Simulation summary

According to rVV10, InGaO3 in Cmc21 (uniaxial strain ∥ [100]: -1.5%) (remark: without LO-TO splitting) has a highest Γ-point phonon frequency of 675 cm^-1.
According to PBEsol, KSnS3 in P-1 (-1.5% (001) biaxial strain) (remark: without LO-TO splitting) has a highest Γ-point phonon frequency of 461 cm^-1.
At the r2SCAN level, SrSiN2 in I-42d shows an average high-frequency dielectric constant of 4.732, an orientationally averaged refractive index in the long-wavelength limit of 2.175 and an extraordinary minus ordinary refractive index of -0.066.
At the DD-RSH-CAM level, BaPb2Te3 in P-3m1 (on the lattice of BaSn2Te3) shows a calculated bandgap of 1.66 eV.
At the vdW-DF-cx level, LaLuNb2O8 in Cm (-2% (001) biaxial strain) shows a calculated bandgap of 3.05 eV.
According to LDA, La2Al2SeS3 in Pm (remark: doubtful: it includes the strain energy of another functional's geometry) has a mixing energy relative to LaAlSe2 and LaAlS2 in the P21/m structure of 12.54 meV per atom.
According to HSE06, Sc4Se3STe2 in C2 has a mean atomic volume of 26.5 A^3/atom.
At the HSE06 level, In2PbI6 in R3 (remark: doubtful: it includes the strain energy of another functional's geometry) shows a ΔHf of -0.68 eV per atom.
According to WC, Ti2VPd in P42/mmc has an average DOS within approximately ±0.2 eV of the Fermi level of 1.032 states/eV per atom.
According to r2SCAN, MgZn3Zr4Rh4 in I4mm ([001] axis strained by -2.4%, remaining dimensions unchanged) has a calculated bandgap of 0.00 eV.
At the PET-OMat-S (machine-learned potential) level, Cd4HgSe2Te3 in Imm2 shows a mean atomic volume of 33.8 A^3/atom.
At the PBEsol level, In3Al3N2As4 in P3m1 shows a mean atomic volume of 20.9 A^3/atom.